crystal & system & method & remark & result \\
\hline
Sn at the Σ9 symmetric tilt grain boundary with [1-10] tilt axis and (114) habit plane in fcc Rh & one solute per 1.23 nm² of boundary area & r2SCAN & not checked against measurements; the host has moments that may be an artifact; the fracture surfaces are metastable & E_seg^FS (substitutional site in bulk Rh → most stable site on either fracture surface, negative = bound) -1.83 eV \\
interfacial Ru in the Rh(111)/N-TiN(111) coincidence interface (N-terminated TiN) & one solute per 1.00 nm² of interface, lattice-matched at 16:13 surface cells with a 13.9° twist, mismatch strain of -0.4% and -0.4% taken up by TiN & r2SCAN & not checked against measurements; an idealized interface, with no sites tried inside the TiN; the host has moments that may be an artifact & free-surface segregation energy of a solute from a substitutional site in bulk Rh to the Rh fracture surface (negative if bound) -0.10 eV \\
Mo at the coincidence interface of Rh(111) with bcc Ta(110) & one solute atom per 0.75 nm², matched at 6:5 surface cells, rotated by 19.5°, Ta strained by -0.4% and -2.4% & r2SCAN & not checked against measurements; an idealized interface, with no sites tried inside the Ta; the host has moments that may be an artifact; the conductor would break within itself first & free-surface segregation energy of a solute from a substitutional site in bulk Rh to the Rh fracture surface (negative if bound) -0.38 eV \\